Simulation summary

At the HSE06 hybrid DFT level, a neutral Fe vacancy (13-fold site) in Fe6BGe2 (P-62m) (27-atom cell, from the pure elements) (remark: doubtful: it includes the strain energy of another functional's geometry) shows a ΔEf of 0.52 eV.

At the GGA-PBEsol level, neutral interstitial N (N_i) in orthorhombic Mg2Ir3Zn3 intermetallic (Amm2) (24-atom supercell, elemental reference states) shows a ΔEf of 0.68 eV.

At the r2SCAN meta-GGA level, the (110) surface of Co3Al (Fm-3m) (4.0 Å film) shows a magnetization M of 1.18 μB/atom.

At the HSE06 hybrid DFT level, keithconnite (Pd20Te7) shows a formation energy of -0.50 eV/atom.

At the PET-OMat-S (machine-learned potential) level, a Cu dopant on an Au site (CuAu) (3-fold site) in monoclinic Sr3Au4Al2 intermetallic (C2/m) (1-in-12 replacement) shows a substitution energy E_sub of 1.27 eV.

According to GGA-PBEsol, a neutral I-site vacancy (VI) in trigonal KMnSbI6 (P312) (27-atom supercell, elemental reference states) has a ΔEf of 2.07 eV.

According to HSE06 hybrid DFT, a neutral Cd antisite on the Zn site (CdZn) in rhombohedral cadmium zinc indium oxide (CdZnIn4O8) (R3m) (simulation box of 56 atoms) has a theoretical largest spacing between adjacent energy levels near the Fermi level of 1.974 eV and a theoretical energy gap between occupied and unoccupied states of 1.974 eV.

According to HSE06 hybrid DFT, neutral interstitial Cu (Cu_i) in triclinic lead bismuth selenide (Pb7Bi4Se13) (P-1) (48-atom supercell, elemental reference states) (remark: doubtful: it includes the strain energy of another functional's geometry) has a ΔEf of 0.78 eV.

According to GGA-PBEsol, a (001)-oriented L-Mg2NF surface (t_film = 10.0 Å) has an E_vac − E_VBM of 4.19 eV.

At the r2SCAN meta-GGA level, tetragonal Ga3As2Sb (P-4m2) shows a lattice parameter a of 4.122 Å and a c of 17.47 Å.

At the MS-B86bl level, hexagonal lanthanum palladium silicide (La2PdSi3) (P6/mmm) shows a density of states N(E) averaged over approximately EF ± 0.4 eV of 0.412 states/eV per atom.

According to HSE06 hybrid DFT, neutral interstitial C (C_i) in orthorhombic niobium titanium silicide (NbTi5Si6) (Immm) (simulation box of 24 atoms) has a density of states N(E) averaged over approximately EF ± 0.4 eV of 0.413 states/eV per atom.

According to vdW-DF3-opt2, a (010)-oriented monoclinic Ba2ZnAsSb surface (P2_1/m) (t_film = 11.5 Å) (remark: doubtful: it includes the strain energy of another functional's geometry) has a γ_surf of 0.70 J/m2.

According to DFT-LDA, Ir substituting for Fe in epsilon-FeSi (P213) (1 in 16) (remark: doubtful: the moment doesn't fit the electron count, so bands are partly filled on this k-mesh) has a net spin magnetisation per cell of 0.835 μ_B and a largest on-site spin moment of 0.087 μ_B.

According to DFT-LDA, an Ag dopant on a Cd site (AgCd) in cadmium tin diphosphide chalcopyrite (1-in-8 replacement) has a substitution energy E_sub of 0.97 eV.

At the HSE06 hybrid DFT level, a neutral As interstitial in Ni5GeAs (P4/mmm) (28-atom cell) shows a density of states N(E) averaged over approximately EF ± 0.4 eV of 0.420 states/eV per atom.

According to rVV10, a neutral native Tl interstitial (Tl_i) in monoclinic thallium gold oxide (TlAu3O6) (C2/m) (simulation box of 30 atoms) has a theoretical largest spacing between adjacent energy levels near the Fermi level of 0.659 eV and a theoretical energy gap between occupied and unoccupied states of 0.000 eV.

According to HSE06 hybrid DFT, a neutral Mo-site vacancy (VMo) (next to 6 C) in trigonal CrMoCN (P-3m1) (simulation box of 32 atoms) has a density of states N(E) averaged over approximately EF ± 0.4 eV of 0.207 states/eV per atom.

According to PET-MAD-S 1.6 (machine-learned potential), Hg substituting for In in AgZnInSe3 (Cm) (1 in 6) has a substitution energy E_sub of 1.42 eV.

According to PET-MAD-S 1.6 (machine-learned potential), Ge substituting for Si (site 4 of 4) in Hf2PdNiSi4 (Pm) (1 in 16) has a substitution energy E_sub of 0.20 eV.

At the r2SCAN meta-GGA level, a Se dopant on an Al site (SeAl) in B3 aluminium antimonide (1-in-27 replacement) shows a lattice parameter a of 6.192 Å, an average nearest-neighbor distance at the 4-coordinate dopant site of 2.852 Å and a relative variation of the volume per atom of 0.666 %.

At the HSE06+D3(BJ) level, an Al dopant on a Sn site (AlSn) (site 2 of 2) in monoclinic zirconium niobium tin sulfide (ZrNbSn2S8) (Pm) (1-in-8 replacement) (remark: doubtful) shows a substitution energy E_sub of -1.61 eV.

At the r2SCAN+D3(BJ) level, Mg2C (Fm-3m) shows an electron band mass of 0.27 m_0.

According to r2SCAN+rVV10, a neutral S-site vacancy (VS) (next to 1 Re and 2 Ta) in a sheet of tantalum molybdenum rhenium sulfide (TaMoReS6) (27-atom supercell, elemental reference states) (remark: doubtful: it includes the strain energy of another functional's geometry) has a ΔEf of 3.03 eV.